Computed values

Compound  Symmetry  Functional  Result  experiment
TlCd8Rh15O32  R-3m  r²SCAN  atomic volume 12.3 Å³ per atom  -
CsH  #63  HSE  theoretical Eg^dir 3.55 eV  CsH (Fm-3m): band gap 4.4 eV (at zero pressure)
Mg2P2Se6  #148  HSE  theoretical Eg^dir 3.01 eV  -
Re3B  #63  GGA-PBEsol  ρ 19.36 g/cm³; electronic density of states at the Fermi level N(EF) 0.56 per eV per atom  density 19.4 g/cm³